Computed values

We ran LAK ΔSCF on r2SCAN geometries on an In atom (neighbours O at 2.01, 2.03, 2.17, 2.18 and 2.48 Å; nearest metal Ga at 3.03 Å) in amorphous InGaZnO4 (defect-free, quenched sample 4) (remark: not checked against measurements; a learned potential made the glass) and found that its core-electron binding energy shift ΔCEBE of In 3d from the In mean in the defect-free film is -0.09 eV.